Calculated properties

Within BEEF-vdW, Rb2CuAuC4 (No. 123) is found to have a bulk modulus K of 29 GPa.